Hg3Cd3Sb2Br6 [P-3m1, trigonal] was studied in r2SCAN+rVV10, where its principal EFG component Vzz at the Hg site equals -70.5 ×10²¹ V/m², its Hg-site field-gradient asymmetry parameter equals 0.06, its magnitude of e²qQ/h at the Hg site equals 659 MHz and its frequency of the uppermost Hg NQR line equals 330 MHz.

Within r²SCAN, CaPdPtIn5 [Imm2] is found to have a Pd-site field-gradient asymmetry parameter of 0.26.

Mn3Pd12Bi [P4/mmm, tetragonal] was studied in r2SCAN + spin-orbit coupling, where its magnetic anisotropy constant K equals 0.071 MJ/m³ and its E_MCA equals 0.036 meV per magnetic atom.

Within r²SCAN, Ca6PdGe2 [P-62m] is found to have a magnitude of e²qQ/h at the Ge site of 11.7 MHz and a frequency of the uppermost Ge NQR line of 1.95 MHz.

Interstitial H in BiSe2 [C2/m] was studied in HSE06, where its transition level (+/-) above Ev equals 0.68 eV and its transition level (+/-) below Ec equals 0.11 eV.

The 193Ir Mössbauer spectrum of YIr4Sn6 [I-42m, tetragonal] was studied in r²SCAN, where its quadrupole splitting (QS) at the Ir site equals -1.20 mm/s, its principal EFG component Vzz at the Ir site equals -7.56 ×10²¹ V/m² and its Ir-site field-gradient asymmetry parameter equals 0.42.

Within r2SCAN + spin-orbit coupling, Ca2FeRuB2 [P-4m2, tetragonal] is found to have a BH_max limit of 9 kJ/m³.

Electrons in 15R-ZnS was studied in r2SCAN + spin-orbit coupling, where its S at carrier concentration 1e+18 cm⁻³ and T = 600 K equals -378 μV K⁻¹ and its S at carrier concentration 1e+19 cm⁻³ and T = 600 K equals -191 μV K⁻¹.

Within r2SCAN + spin-orbit coupling, V2Pd9In [P4/mmm, tetragonal] is found to have a local orbital moment on V for spin quantisation along the c axis of 0.003 Bohr magnetons and an orbital moment per V atom (M ∥ a) of 0.007 Bohr magnetons.

H_i in Ag3Sn2Si3P6 [I-43m, cubic] was studied in HSE06, where its acceptor level (0/-) above Ev equals 0.02 eV and its acceptor level (0/-) below Ec equals 0.49 eV.

Within r2SCAN + spin-orbit coupling, Ti2Cr [Cmcm, orthorhombic] is found to have a m_orb(Cr) for M ∥ [410] of -0.016 Bohr magnetons and a local orbital moment on Cr for spin quantisation along the c axis of -0.016 Bohr magnetons.

Within r2SCAN + spin-orbit coupling, Fe5Ir4 [I4/mmm, tetragonal] is found to have a local orbital moment on Ir for spin quantisation along the c axis of 0.018 Bohr magnetons and an orbital moment per Ir atom (M ∥ a) of -0.008 Bohr magnetons.

Within GW (G0W0@r2SCAN), chalcopyrite CuAlS2 is found to have a calculated Eg^dir of 3.32 eV, a calculated band gap in the presence of spin-orbit coupling of 3.31 eV and a calculated lowest direct energy gap with spin–orbit effects of 3.31 eV. Experiment gives it a band gap of 3.49 eV (chalcopyrite, 300 K, direct, electroreflectance) and a band gap of 3.5 eV (chalcopyrite).

Within r2SCAN + spin-orbit coupling, NiRh5Al4 [P4/mmm, tetragonal] is found to have a magnetic anisotropy constant K of 0.12 MJ/m³ and an E_MCA of 0.099 meV per magnetic atom.

S_O in brookite TiO2 (8c site (0.18, 0.51, 0.35), most favorable growth conditions for this defect) was studied in r2SCAN with HSE06 band edges (remark: further charges may be stable), where its defect formation energy at the valence band maximum (q = +1) equals 0.31 eV and its defect formation energy at the valence band maximum (q = 0) equals 2.10 eV.

RbBS3 [P2_1/c, monoclinic] was studied in r2SCAN shifted to the HSE06 gap, where its direct absorption onset at α = 10 μm⁻¹ equals 4.69 eV and its ideal PCE at 0.5 μm absorber thickness (direct transitions only) equals 0.5 %.

Fe2NiPd9 [P4/mmm, tetragonal] was studied in r2SCAN + spin-orbit coupling, where its local orbital moment on Fe for spin quantisation along the c axis equals 0.061 Bohr magnetons and its orbital moment per Fe atom (M ∥ a) equals 0.062 Bohr magnetons.

Pb deposited on InAlAs2(001) was studied in r²SCAN, where its interfacial energy γ equals 0.51 J/m^2.

Within HSE06 + spin-orbit coupling, holes in Sr2InGaS5 [Cmc21] is found to have a (PF/τ)_max (300 K) of 9.3 ×10¹⁰ W/(m K² s), a (PF/τ)_max (600 K) of 23 ×10¹⁰ W/(m K² s) and a (PF/τ)_max (900 K) of 32 ×10¹⁰ W/(m K² s).

Within r²SCAN, the 197Au Mössbauer spectrum of Sc3Au2Zn2 [Cmmm, orthorhombic] is found to have a quadrupole splitting (QS) at the Au site of 1.64 mm/s, a principal EFG component Vzz at the Au site of 15.4 ×10²¹ V/m² and an Au-site field-gradient asymmetry parameter of 0.05.

Within r²SCAN, Ba2Mg4InSn3 [P-4m2, tetragonal] is found to have a bulk modulus K of 40 GPa.

Hf6FeBi2 [P-62m, hexagonal] was studied in r2SCAN + spin-orbit coupling, where its magnetic anisotropy constant K equals 0.0097 MJ/m³ and its E_MCA equals 0.012 meV per magnetic atom.

FeSe2(101) on top of BaZnOS(010) was studied in r2SCAN+rVV10 with HSE06 band edges, where its hole barrier from the film into the substrate equals 1.08 eV and its electron barrier from the substrate into the film equals -0.75 eV.

Sc2Cr2O7 [C2/m, monoclinic] was studied in r2SCAN + spin-orbit coupling, where its magnetic anisotropy constant K equals 0.010 MJ/m³ and its E_MCA equals 0.0045 meV per magnetic atom.